According to r2SCAN+rVV10, Tl2HgGeSe4 (I-42m) has a frequency of the lowest-lying optical mode of 27 cm^-1 and an ω_max(Γ) with LO–TO splitting of 281 cm^-1.